1. CdZnTe2 [P3m1]: PBE+D3(BJ) (remark: doubtful: it includes the strain energy of another functional's geometry) E_form -0.25 eV per atom
2. HfSiC2 [P3m1]: PET-MAD-S 1.6+D3(BJ) (machine-learned potential) E_form -0.20 eV per atom
3. MoCr2Si6 [C222]: DFT (LDA) (remark: doubtful: it includes the strain energy of another functional's geometry) E_form -0.39 eV per atom
4. Cs2PbCdBr3Cl3 [Cmmm]: DFT-PBE E_form -1.43 eV per atom
5. ScIn3Al2N6 [Cm]: PET-OMAD-S (machine-learned potential) E_form -0.72 eV per atom
6. InGa2Al2P2As3 [Pm]: DFT-r2SCAN (remark: doubtful: it includes the strain energy of another functional's geometry) E_form -0.52 eV per atom
7. WSeS [C2/m], two-dimensional crystal, 1 layer: DFT-PBE (remark: doubtful: it includes the strain energy of another functional's geometry) E_form -0.71 eV per atom
8. SrZn5 [P6/mmm]: PW91 (remark: doubtful: it includes the strain energy of another functional's geometry) E_form -0.20 eV per atom